WIr (space group Cmmm), on the lattice of VIr / r2SCAN meta-GGA / electronic density of states near the Fermi level (within about 0.2 eV) 0.687 states/eV per atom / mean magnitude of the group velocity on the Fermi surface 4.285 10⁵ m/s / polarization-averaged intraband plasma energy 5.782 eV / ρ_0λ averaged over transport directions 7.896 10⁻¹⁶ Ω m²
Mg₈Cu₂AlZn (space group No. 89) / PET-OMat-S (machine-learned potential) / bulk modulus 50 GPa
Cu₂HgSnS₂Te₂ (space group No. 5) / DFT (PBEsol) / bulk modulus 61 GPa
InPS₃Se (space group No. 1) / revTPSS / m_h* (harmonic average over directions) 0.806 m_0
Fr₃Cs₃H₂F₄ (space group No. 12) / HSE06 hybrid DFT / calculated smallest valence-to-conduction band gap at the same k-point 3.950 eV
Ga5P4Bi (space group R3m) / r2SCAN meta-GGA (remark: without LO-TO splitting) / highest Γ-point phonon frequency 369 1/cm
Ti3Al3Si2C4 (space group P-3m1) / r2SCAN meta-GGA / a 3.060 Å / c-axis length 17.64 Å / volumetric mass density 3.817 g/cm^3 / average nearest-neighbour interatomic distance 2.181 Å
C₆N₆O₃ (space group No. 176) / DFT-LDA / m_e* 2.80 m_0
MgAuZn₂ (space group No. 139) / optB86b-vdW / volume per atom 15.9 Å³ per atom
MnCoPtAl (space group No. 216) / MACE-MPA-0 (machine-learned potential) / lowest q = 0 optical phonon frequency ν_opt (minus sign if imaginary) 160.8 1/cm
NaIn₂Cl₃ (space group No. 71) / r2SCAN meta-GGA / lowest q = 0 optical phonon frequency ν_opt (minus sign if imaginary) -53.55 1/cm / one-third of the trace of the high-frequency dielectric tensor 4.508 / isotropically averaged refractive index n(λ → ∞) 2.123
BaAu₂GaGe (space group No. 119), biaxially strained by -2.25% in the (110) plane / HSE06 hybrid DFT / electronic density of states near the Fermi level (within about 0.2 eV) 0.372 states/eV per atom / strain energy 4.019 meV per atom / direction-averaged in-plane stress σ_ip (positive for tension) -1.380 GPa